With LAK on r2SCAN geometries, we obtain for an O atom (bonded to 2 In, 1 Ga and 1 Zn; 3.75 Å from the defect) at interstitial H (charge -1; as a hydroxyl; nearest metals In at 2.3 Å, Ga at 2.5 Å, In at 2.5 Å, Ga at 2.8 Å and Zn at 3.0 Å) in InGaZnO$_4$ quenched into the amorphous state at 3 K ps⁻¹ (remark: such values missed their lab check; a learned potential made the glass; metals trap two of the electrons, and in HSE06 such forms are almost never as stable as charge +1) a nuclear quadrupole coupling constant C_Q of ¹⁷O of -3.34 MHz.